1. cubic CaCuO3 [Pm-3m]: r²SCAN root-mean-square Fermi speed ⟨v_F²⟩^(1/2) 4.42 10⁵ m/s
2. rhombohedral Ca3SbN [R-3m]: r²SCAN ΔHf -1.3 eV/atom